Simulation summary

crystal	symmetry	theory	remark	bulk over shear modulus	longitudinal sound speed [km/s]	transverse sound speed [km/s]	mean sound speed [km/s]	Debye temperature [K]	minimum lattice thermal conductivity [W/(m K)]
P2Te2O9	Cc	r²SCAN	-	1.44	5.09	3.06	3.38	426	1.1
Ca3Al2	C2/c	r²SCAN	metallic, and in good metals electrons carry most of the heat	1.80	5.46	3.08	3.43	332	0.68